At the r2SCAN level, monoclinic Nb2Cr2C3(1 0 1) in C2/m shows a work function of 3.8 eV.
At the r2SCAN+rVV10 level, rhombohedral ZnPtO3 in R-3 shows a shear modulus of 45 GPa and a Young's modulus of 124 GPa.
At the r2SCAN level, monoclinic HgCd2O3(1 1 -2) in C2/m shows an ionization potential of 5.2 eV.
According to r2SCAN+rVV10, tetragonal Ag2InGaTe4 in I-4 has a density of 5.95 g/cm³, an energy above competing phases of 2 meV/atom and a cohesive energy of 3.07 eV/atom.
At the r2SCAN+rVV10 level, ScZr2In in I4/mmm shows a density of 6.38 g/cm³, an energy above competing phases of 31 meV/atom, a cohesive energy of 5.01 eV/atom and a states at Fermi level of 0.73 per eV per atom.
According to HSE06, tetragonal TiSn4O10 in P-42_1m (carriers: holes) (remark: or more) has a hole mass in HSE06, in the heaviest direction of 50 mₑ.
At the perturbation theory (r2SCAN) level, trigonal ZrS2 in P-3m1 shows an electronic permittivity, as AMSET was given it of 8.1.
According to r2SCAN, Cu2CdSnTe3S in Cm has an electron-phonon coupling λ with 0.05 holes per atom in r2SCAN of 0.154, a logarithmic mean energy of the phonons that couple with 0.05 holes per atom in r2SCAN of 8.9 meV, a superconducting temperature by anisotropic theory with 0.05 holes per atom in r2SCAN of 0.0 K and a superconducting temperature with 0.05 holes per atom in r2SCAN of 0.0 K.
In experiments on AlF3 (R-3c), the cohesive energy is 510 kcal/mol, or 5.53 eV per atom (298 K). In experiments on AlF3 (trigonal, R-3c), the density is 3.1 g/cm³. At the r2SCAN level, hexagonal tungsten bronze-type AlF3 shows a density of 2.86 g/cm³, an energy above competing phases of 8 meV/atom and a cohesive energy of 5.42 eV/atom.
At the r2SCAN level, Sr3(BO3)As in P63/mmc shows a bulk modulus of 60 GPa.
At the Ziman's formula (on r2SCAN's electron-phonon coupling, with PBEsol's spin-orbit correction) level, CaAuIn2 in Cmcm shows a rise of the phonon-limited resistivity with temperature at 300 K in r2SCAN, with any correction for spin-orbit coupling of 0.346 % per K.
At the r2SCAN level, MnNi3Ge2 in P63/mmc shows a formation energy of -0.3 eV per atom.